With HSE, we obtain for the N_O–N_O complex in rutile germanium oxide in P42/mnm, No. 136 (charge +1, spin 1/2, about C1 symmetry, nucleus: Ge with 5 O at 1.86 to 1.94 Å and 1 N at 1.96 Å, 2.74 Å from the atom with the most spin) (remark: this charge is never the stable one; the isotropic part lacks core polarization) an isotropic hyperfine coupling A_iso of the ⁷³Ge nucleus of -22.9 MHz and a ⁷³Ge anisotropic hf coupling A_aniso (A∥ = A_iso + 2A_aniso) of -1.36 MHz.

With HSE, we obtain for Sb on Ge's site next to a vacancy of Ge in diamond-cubic Ge in Fd-3m (at the measured lattice, charge -2, spin 1/2, about Cs symmetry, nucleus: Ge with 4 Ge at 2.46 to 2.52 Å, 4.46 Å from the atom with the most spin, mean of 2 alike) (remark: probably depends on the cell's size; the isotropic part lacks core polarization) an isotropic hyperfine coupling A_iso of the ⁷³Ge nucleus of -4.84 MHz and a ⁷³Ge anisotropic hf coupling A_aniso (A∥ = A_iso + 2A_aniso) of -0.80 MHz.